First-principles data

r²SCAN+rVV10 run on Ir(100) + 20.4 Cl/nm² (adsorbed on the bare surface), 1.18 nm² cell (remark: a rebuilt layer, which a real surface needn't reach; from a provisional projection; r2SCAN+rVV10's magnetism here may be an artefact) finished: initial-state average ICOHP of the back bonds to Ir left unbroken, for surface Ir that gains 1 added Cl neighbors = -1.60 eV, avg. ICOHP (Ir–Ir back bonds, intact), after modification, surface Ir bound to 1 added Cl = -1.72 eV